Simulation summary

* hexagonal Sc6SiBi2 [P-62m, no. 189]: r2SCAN magnitude of the Sc spin magnetic moment with spin-orbit coupling 0.36 μ_B, net spin magnetic moment including spin–orbit interaction 3.90 μB per formula unit
* PaFe4P12 [Im-3]: r2SCAN magnitude of the Pa spin magnetic moment with spin-orbit coupling 0.71 μ_B, net spin magnetic moment including spin–orbit interaction 0.95 μB per formula unit
* monoclinic Np2O4F [C2/m, no. 12]: r²SCAN+U magnitude of the Np spin magnetic moment with spin-orbit coupling 2.15 μ_B
* monoclinic ScPuO5 [C2/c, no. 15]: r2SCAN magnitude of the Pu spin magnetic moment with spin-orbit coupling 0.94 μ_B
* Y3Pt [Cmcm]: r2SCAN magnitude of the Y spin magnetic moment with spin-orbit coupling 0.14 μ_B, net spin magnetic moment including spin–orbit interaction 1.33 μB per formula unit
* rhombohedral HfMo2Fe9 [R-3m, no. 166]: r2SCAN magnitude of the Hf spin magnetic moment with spin-orbit coupling 0.40 μ_B, net spin magnetic moment including spin–orbit interaction 20.84 μB per formula unit
* orthorhombic TaMnGa [Imma, no. 74]: r2SCAN magnitude of the Mn spin magnetic moment with spin-orbit coupling 3.05 μ_B
* MgTaCo4 [F-43m]: r2SCAN magnitude of the Ta spin magnetic moment with spin-orbit coupling 0.40 μ_B, magnitude of the Co spin magnetic moment with spin-orbit coupling 1.52 μ_B, net spin magnetic moment including spin–orbit interaction 5.04 μB per formula unit
* trigonal Cs3Cu2SnBr9 [P-3m1, no. 164]: r²SCAN+rVV10 magnitude of the Cu spin magnetic moment with spin-orbit coupling 0.19 μ_B, net spin magnetic moment including spin–orbit interaction 0.64 μB per formula unit
* orthorhombic Ti2Nb10InSn3 [Pmmm, no. 47]: r2SCAN magnitude of the Ti spin magnetic moment with spin-orbit coupling 0.50 μ_B
* tetragonal Nb2CoIr9 [P4/mmm, no. 123]: r2SCAN magnitude of the Co spin magnetic moment with spin-orbit coupling 2.19 μ_B
* trigonal Cs3NaMn2I9 [P-3m1, no. 164]: r²SCAN+U+rVV10 magnitude of the Mn spin magnetic moment with spin-orbit coupling 4.48 μ_B, net spin magnetic moment including spin–orbit interaction 9.28 μB per formula unit